DFT results

a-InGaZnO4 cooled at a rate of 3 × 10¹² K/s, O atom (bonded to 2 In and 2 Zn; 3.05 Å from the defect) at an O vacancy holding one H (charge +1; as H on metal; the missing O was bonded to 2 In and 1 Ga; nearest metals Ga at 1.8 Å, In at 2.0 Å, In at 2.4 Å, Zn at 3.2 Å and Zn at 3.3 Å); r2SCAN (remark: not checked against measurements; a learned potential made the glass; without the cell's charged background, about 0.2 eV higher per unit of positive charge; with the core hole its sign may differ); initial-state ΔBE(O 1s) vs. the O mean in the defect-free film 0.45 eV; initial-state O 1s core-level binding energy shift relative to the same atom in the defect-free structure 0.09 eV